Calculated properties

r2SCAN run on rock-salt ScN in Fm-3m finished: lattice thermal conductivity in its best direction at 300 K by the Boltzmann equation in r2SCAN = 39.38 W/(m K)
r2SCAN run on Ga2ZnGeN4 in Pc finished: lattice thermal conductivity in its best direction at 300 K by the Boltzmann equation in r2SCAN = 97.29 W/(m K)
r2SCAN run on AlHg2CuSe4 in I-42m, temperature: 300 finished: lattice thermal conductivity in its best direction at 300 K by the Boltzmann equation in r2SCAN = 1.03 W/(m K), mean lattice thermal conductivity with one isotope of each element at 300 K by the Boltzmann equation in r2SCAN = 0.90 W/(m K), share of the heat-carrying phonons' scattering that is by four-phonon collisions in r2SCAN at 300 K = 33 %, free path beyond which half of the heat is carried at 300 K by the Boltzmann equation in r2SCAN = 6.9 nm, lattice thermal conductivity along a at 300 K by the Boltzmann equation in r2SCAN = 1.03 W/(m K), lattice thermal conductivity along b at 300 K by the Boltzmann equation in r2SCAN = 1.03 W/(m K)
r2SCAN+rVV10 run on Se2S in C2, temperature: 300 finished: lattice thermal conductivity in its best direction at 300 K by the Boltzmann equation in r2SCAN = 3.88 W/(m K), mean lattice thermal conductivity with one isotope of each element at 300 K by the Boltzmann equation in r2SCAN = 1.85 W/(m K), share of the heat-carrying phonons' scattering that is by four-phonon collisions at 300 K by the Boltzmann equation in r2SCAN = 11.5 %, free path beyond which half of the heat is carried at 300 K by the Boltzmann equation in r2SCAN = 10.7 nm, lattice thermal conductivity along a at 300 K by the Boltzmann equation in r2SCAN = 0.92 W/(m K), lattice thermal conductivity along b at 300 K by the Boltzmann equation in r2SCAN = 0.68 W/(m K)
r2SCAN run on Mg6LuKS8 in R-3m, temperature: 300 finished: lattice thermal conductivity in its best direction at 300 K by the Boltzmann equation in r2SCAN = 13.11 W/(m K), mean lattice thermal conductivity with one isotope of each element at 300 K by the Boltzmann equation in r2SCAN = 9.96 W/(m K), share of the heat-carrying phonons' scattering that is by four-phonon collisions at 300 K by the Boltzmann equation in r2SCAN = 11.8 %, free path beyond which half of the heat is carried at 300 K by the Boltzmann equation in r2SCAN = 30.4 nm, lattice thermal conductivity along a at 300 K by the Boltzmann equation in r2SCAN = 13.11 W/(m K), lattice thermal conductivity along b at 300 K by the Boltzmann equation in r2SCAN = 13.11 W/(m K)
r2SCAN run on strontianite (SrCO3) in Pnma finished: lattice thermal conductivity in its best direction at 300 K by the Boltzmann equation in r2SCAN = 3.53 W/(m K)
r2SCAN+rVV10 run on CoAcC2 in P4_1, temperature: 300 finished: lattice thermal conductivity in its best direction at 300 K by the Boltzmann equation in r2SCAN = 11.36 W/(m K), mean lattice thermal conductivity with one isotope of each element at 300 K by the Boltzmann equation in r2SCAN = 10.72 W/(m K), share of the heat-carrying phonons' scattering that is by four-phonon collisions at 300 K by the Boltzmann equation in r2SCAN = 2.4 %, free path beyond which half of the heat is carried at 300 K by the Boltzmann equation in r2SCAN = 75.5 nm, lattice thermal conductivity along a at 300 K by the Boltzmann equation in r2SCAN = 11.36 W/(m K), lattice thermal conductivity along b at 300 K by the Boltzmann equation in r2SCAN = 11.36 W/(m K)
r2SCAN run on Ge2SiO6 in P4_2/mnm, temperature: 300 finished: lattice thermal conductivity in its best direction at 300 K by the Boltzmann equation in r2SCAN = 42.39 W/(m K), mean lattice thermal conductivity with one isotope of each element at 300 K by the Boltzmann equation in r2SCAN = 38.09 W/(m K), share of the heat-carrying phonons' scattering that is by four-phonon collisions at 300 K by the Boltzmann equation in r2SCAN = 2.0 %, free path beyond which half of the heat is carried at 300 K by the Boltzmann equation in r2SCAN = 88.8 nm, lattice thermal conductivity along a at 300 K by the Boltzmann equation in r2SCAN = 33.33 W/(m K), lattice thermal conductivity along b at 300 K by the Boltzmann equation in r2SCAN = 33.33 W/(m K)
r2SCAN run on α-PbO2-type SnO2, temperature: 300, grain: 20 finished: lattice thermal conductivity in its best direction at 300 K by the Boltzmann equation in r2SCAN = 31.33 W/(m K), mean lattice thermal conductivity with one isotope of each element at 300 K by the Boltzmann equation in r2SCAN = 29.11 W/(m K), share of the heat-carrying phonons' scattering that is by four-phonon collisions at 300 K by the Boltzmann equation in r2SCAN = 2.4 %, free path beyond which half of the heat is carried at 300 K by the Boltzmann equation in r2SCAN = 96.7 nm, lattice thermal conductivity along a at 300 K by the Boltzmann equation in r2SCAN = 27.57 W/(m K), lattice thermal conductivity along b at 300 K by the Boltzmann equation in r2SCAN = 25.14 W/(m K) [observed: SnO2 (rutile, P42/mnm): thermal conductivity 55 W/(m K) (in the basal plane)]
r2SCAN+rVV10 run on ZnCuTmS3 in R3m, temperature: 300 finished: lattice thermal conductivity in its best direction at 300 K by the Boltzmann equation in r2SCAN = 8.48 W/(m K), mean lattice thermal conductivity with one isotope of each element at 300 K by the Boltzmann equation in r2SCAN = 7.65 W/(m K), share of the heat-carrying phonons' scattering that is by four-phonon collisions at 300 K by the Boltzmann equation in r2SCAN = 15.4 %, free path beyond which half of the heat is carried at 300 K by the Boltzmann equation in r2SCAN = 92.9 nm, lattice thermal conductivity along a at 300 K by the Boltzmann equation in r2SCAN = 8.48 W/(m K), lattice thermal conductivity along b at 300 K by the Boltzmann equation in r2SCAN = 8.48 W/(m K)
r2SCAN run on PbSb2O6-type CaSb2O6 in P-31m, temperature: 300 finished: lattice thermal conductivity in its best direction at 300 K by the Boltzmann equation in r2SCAN = 16.66 W/(m K), mean lattice thermal conductivity with one isotope of each element at 300 K by the Boltzmann equation in r2SCAN = 13.31 W/(m K), share of the heat-carrying phonons' scattering that is by four-phonon collisions at 300 K by the Boltzmann equation in r2SCAN = 4.0 %, free path beyond which half of the heat is carried at 300 K by the Boltzmann equation in r2SCAN = 44.8 nm, lattice thermal conductivity along a at 300 K by the Boltzmann equation in r2SCAN = 16.66 W/(m K), lattice thermal conductivity along b at 300 K by the Boltzmann equation in r2SCAN = 16.66 W/(m K)
r2SCAN run on Pd6Ti3CaSr2Sb6 in Fdd2, temperature: 300 finished: lattice thermal conductivity in its best direction at 300 K by the Boltzmann equation in r2SCAN = 1.63 W/(m K), mean lattice thermal conductivity with one isotope of each element at 300 K by the Boltzmann equation in r2SCAN = 1.54 W/(m K), share of the heat-carrying phonons' scattering that is by four-phonon collisions at 300 K by the Boltzmann equation in r2SCAN = 8.0 %, free path beyond which half of the heat is carried at 300 K by the Boltzmann equation in r2SCAN = 33.7 nm, lattice thermal conductivity along a at 300 K by the Boltzmann equation in r2SCAN = 1.56 W/(m K), lattice thermal conductivity along b at 300 K by the Boltzmann equation in r2SCAN = 1.41 W/(m K)
r2SCAN run on CuAu-ordered Ga0.5Al0.5N in P-4m2, temperature: 300 finished: lattice thermal conductivity in its best direction at 300 K by the Boltzmann equation in r2SCAN = 158.42 W/(m K), mean lattice thermal conductivity with one isotope of each element at 300 K by the Boltzmann equation in r2SCAN = 154.71 W/(m K), share of the heat-carrying phonons' scattering that is by four-phonon collisions at 300 K by the Boltzmann equation in r2SCAN = 2.1 %, free path beyond which half of the heat is carried at 300 K by the Boltzmann equation in r2SCAN = 326.2 nm, lattice thermal conductivity along a at 300 K by the Boltzmann equation in r2SCAN = 158.42 W/(m K), lattice thermal conductivity along b at 300 K by the Boltzmann equation in r2SCAN = 158.42 W/(m K)
r2SCAN run on GaP3N6 in Fdd2 finished: lattice thermal conductivity in its best direction at 300 K by the Boltzmann equation in r2SCAN = 28.13 W/(m K)
r2SCAN run on rock-salt ZnO in Fm-3m finished: lattice thermal conductivity in its best direction at 300 K by the Boltzmann equation in r2SCAN = 10.15 W/(m K)
r2SCAN+rVV10 run on SnZnTl2Te4 in I-42m, temperature: 300 finished: lattice thermal conductivity in its best direction at 300 K by the Boltzmann equation in r2SCAN = 0.75 W/(m K), mean lattice thermal conductivity with one isotope of each element at 300 K by the Boltzmann equation in r2SCAN = 0.45 W/(m K), share of the heat-carrying phonons' scattering that is by four-phonon collisions at 300 K by the Boltzmann equation in r2SCAN = 29.5 %, free path beyond which half of the heat is carried at 300 K by the Boltzmann equation in r2SCAN = 4.5 nm, lattice thermal conductivity along a at 300 K by the Boltzmann equation in r2SCAN = 0.30 W/(m K), lattice thermal conductivity along b at 300 K by the Boltzmann equation in r2SCAN = 0.30 W/(m K)